Ba at the Rb position in Rb₂(OH)Br (P2₁/m, No. 11) (Wyck. 2e, frac. coords [0.22, 0.25, 0.96]) was studied in HSE06, where its donor level (+/0) above Ev equals 4.87 eV and its donor level (+/0) below Ec equals 0.18 eV. Within HSE06, Li at the Mg position in Mg₂Pt₃O₈ (C2/m, No. 12) (remark: further charges may be stable) is found to have an acceptor level (0/−) above Ev of 0.59 eV and an acceptor level (0/−) below Ec of 2.45 eV.